Computed values

Q: What does DFT-r2SCAN give for C54 TiSi2 with Cl substituted on Ti sites at the (113) twin boundary (most stable site, one solute atom per 0.72 nm², with a the shortest axis and c the longest)?
A: The shortest Cl-Ti distance from the solute is 2.45 Å, the shortest Cl-Si distance from the solute is 2.65 Å, the Bader partial charge of the Cl impurity atom is -0.74 e and the Voronoi volume VV of solute Cl is 18.2 Å³.

Q: What does DFT-r2SCAN give for interfacial Cl at coincident Mo(110)/Ti(0001) (most stable site, 1 solute atom per 1.05 nm² of interface area, commensurate at 15:14 surface cells, rotation 0.4°, ε(Ti) = 1.4% and -0.6%) (remark: an idealized interface, with no sites tried inside the Ti; the partner has distorted; a lower, rearranged form isn't counted)?
A: The shortest Cl-Ti distance from the solute is 2.41 Å, the shortest Cl-Mo distance from the solute is 2.48 Å, the Hirshfeld magnetic moment of the chlorine solute is 0.00 μ_B and the Voronoi volume VV of solute Cl is 16.1 Å³.

Task: estimate the DFT-r2SCAN result for Cl replacing Sc at the coincidence interface between Al3Sc(111) and Ti(0001) (most stable site, 1 solute atom per 0.87 nm² of interface area, commensurate at 1:4 surface cells, rotation 0°, ε(Ti) = -1.6% and -1.6%) (remark: an idealized interface, with no sites tried inside the Ti).
Answer: shortest Cl-Ti distance from the solute 2.38 Å, shortest Cl-Al distance from the solute 3.01 Å, Hirshfeld magnetic moment of the chlorine solute 0.00 μ_B and Voronoi volume VV of solute Cl 16.9 Å³

Q: What does DFT-r2SCAN give for substitutional Cl on Al sites at the Al3Sc(111)/TiN(111) interface (Ti-terminated TiN) (preferred site, area per solute 0.87 nm², surface cell ratio 1:4, relative rotation 0°, residual TiN strain -3.4% / -3.4%) (remark: an idealized interface, with no sites tried inside the TiN)?
A: The shortest Cl-Ti distance from the solute is 2.43 Å, the shortest Cl-Sc distance from the solute is 2.89 Å, the shortest Cl-Al distance from the solute is 3.05 Å, the Bader partial charge of the Cl impurity atom is -1.03 e, the Hirshfeld magnetic moment of the chlorine solute is 0.00 μ_B and the Voronoi volume VV of solute Cl is 17.4 Å³.

Q: What does DFT-r2SCAN give for Cl substituting for Co at the coincidence interface of Si-terminated CoSi2(111) with Ti(0001) (most stable site, 1 solute atom per 0.86 nm² of interface area, commensurate at 7:12 surface cells, rotation 10.9°, ε(Ti) = -2.2% and -2.2%) (remark: an idealized interface, with no sites tried inside the Ti; the partner has distorted; a lower, rearranged form isn't counted; the host has moments that may be an artifact; the interface was relaxed in a higher electronic state)?
A: The shortest Cl-Ti distance from the solute is 2.31 Å, the shortest Cl-Si distance from the solute is 2.65 Å, the Bader partial charge of the Cl impurity atom is -0.89 e, the Hirshfeld magnetic moment of the chlorine solute is 0.00 μ_B and the Voronoi volume VV of solute Cl is 15.2 Å³.

Q: What does DFT-r2SCAN give for Cl-for-Si substitution at the CSL interface of tetragonal MoSi2(110) and TiN(111) (Ti-terminated) (preferred site, area per solute 0.71 nm², surface cell ratio 4:9, relative rotation 0.1°, residual TiN strain 0.9% / 0.6%) (remark: an idealized interface, with no sites tried inside the TiN)?
A: The shortest Cl-Ti distance from the solute is 2.29 Å, the shortest Cl-Mo distance from the solute is 2.49 Å, the shortest Cl-Si distance from the solute is 2.67 Å, the Bader partial charge of the Cl impurity atom is -0.81 e, the Hirshfeld magnetic moment of the chlorine solute is 0.00 μ_B and the Voronoi volume VV of solute Cl is 14.4 Å³.

Task: estimate the DFT-r2SCAN result for Cl-for-Si substitution at the CSL interface of tetragonal WSi2(110) and TiN(111) (Ti-terminated) (preferred site, area per solute 0.71 nm², surface cell ratio 4:9, relative rotation 0.2°, residual TiN strain 1.2% / 0.4%) (remark: an idealized interface, with no sites tried inside the TiN).
Answer: shortest Cl-Ti distance from the solute 2.28 Å, shortest Cl-W distance from the solute 2.46 Å, shortest Cl-Si distance from the solute 2.66 Å, Bader partial charge of the Cl impurity atom -0.82 e, Hirshfeld magnetic moment of the chlorine solute 0.00 μ_B and Voronoi volume VV of solute Cl 14.6 Å³